Calculated properties

TPSS run on HfTa4C3N [Cm] finished: density of states within about 0.2 eV of the Fermi level = 0.429 states/eV per atom
HSE06 run on monoclinic PtPd2Ni6 intermetallic [C2/m] finished: density of states within about 0.2 eV of the Fermi level = 0.313 states/eV per atom, spin polarisation near the Fermi level = -40.48 %, largest spin moment on one atom = 1.198 μB
PBEsol run on tetragonal MoAu4Ni3 intermetallic [I4/mmm], at 6 GPa finished: density of states within about 0.2 eV of the Fermi level = 1.316 states/eV per atom, spin polarisation near the Fermi level = -9.15 %, largest spin moment on one atom = 0.135 μB
HSE06 run on tetragonal BaAgAl6 intermetallic [P4/mmm] (remark: doubtful: it includes the strain energy of another functional's geometry) finished: formation energy = -0.20 eV/atom
r²SCAN run on rhombohedral Al2In3P2Sb3 [R3m], +2.4% uniaxial strain along [1-100] finished: volume = 29.3 Å³/atom
OFR2 run on D019 InNi3, spins alternating (0001) planes finished: magnetic moment = 0.00 μB/atom
PBEsol run on monoclinic AuGe4GaSb4 [P2], at 3 GPa finished: lattice constant a = 6.236 Å, lattice constant b = 6.000 Å, lattice constant c = 6.138 Å, density = 8.046 g/cm³, mean distance to the nearest neighbour = 2.670 Å, mean distance from the Ga site to its 8 nearest neighbours = 2.804 Å
SG4 run on tetragonal In3NaAs2Se2 [P-4m2] finished: shear modulus (Hill average) = 11.66 GPa, Young's modulus (Hill average) = 31.84 GPa, elastic constant C11 = 72.79 GPa, elastic constant C12 = 16.41 GPa, elastic constant C13 = 30.07 GPa
PBEsol run on rhombohedral TiW6Al intermetallic [R-3m] finished: bulk modulus = 261 GPa
mTASK run on cubic lithium cadmium silicide (Li2CdSi) [F-43m] finished: electron effective mass = 0.44 m_e
HSE06 run on Mn2Fe3GaS8 [R-3m] (remark: doubtful) finished: formation energy = -0.64 eV/atom
HSE06 run on Ba3As2N [P-62m] finished: calculated smallest direct gap = 0.906 eV